[transition-state theory on HSE06-D3(BJ)//r2SCAN+rVV10] clean silicon (001) 2×1 surface with SB steps of the rebonded type, reaction Si3H8(g) → SiH(SiH3)2* + H* (dissociative adsorption) at the two atoms of the upper terrace's last dimer (bare Si and bare Si), 4.73 nm² cell (remark: r2SCAN+rVV10 missed its lab check on barriers; the steps were kept buckled, though a level form with spins is lower in some methods): log rate (base 10, s⁻¹ per free site) with the gas at 1 Torr as the initial state, at 400 °C = 4.5, log rate (base 10, s⁻¹ per free site) with the gas at 1 Torr as the initial state, at 600 °C = 3.7, log rate (base 10, s⁻¹ per free site) with the gas at 1 Torr as the initial state, at 800 °C = 3.2, log rate (base 10, s⁻¹ per free site) with the gas at 1 Torr as the initial state, at 1000 °C = 2.9, log10(k/s⁻¹) from the adsorbed state at 400 °C = 8.4, log10(k/s⁻¹) from the adsorbed state at 600 °C = 9.4
[transition-state theory on r2SCAN+rVV10] α-cristobalite SiO2(101) with 4.9 single silanols per nm², reaction O-H* + SiH2I2 → O-SiHI2* + H2 (first ligand exchange), 1.63 nm² cell (remark: this method missed its lab check on barriers): lg(r/s⁻¹) per vacant site for reaction from the gas phase at 100 °C and 1 Torr = -12.1, lg(r/s⁻¹) per vacant site for reaction from the gas phase at 200 °C and 1 Torr = -9.6, lg(r/s⁻¹) per vacant site for reaction from the gas phase at 300 °C and 1 Torr = -7.9, lg(r/s⁻¹) per vacant site for reaction from the gas phase at 400 °C and 1 Torr = -6.7, log10(k/s⁻¹) from the adsorbed state at 100 °C = -6.4, log10(k/s⁻¹) from the adsorbed state at 200 °C = -2.6